Calculated properties

With r2SCAN+rVV10, we obtain for the reaction ethanedithiol → C2H5S2* + H* (by S-H scission; ethanedithiol = 1,2-ethanedithiol) on OH-terminated amorphous HfO2 (6.7 OH nm⁻²) (slab cell with a surface area of 1.19 nm²) (remark: one patch of a glass that a learned potential made) a Bader charge of the reacting Hf atom at the transition state of 2.70 e, a Bader charge of the reacting O atom at the transition state of -1.23 e, a Bader charge of the reacting S atom at the transition state of -0.49 e and a Bader charge of the reacting H atom at the transition state of 0.45 e.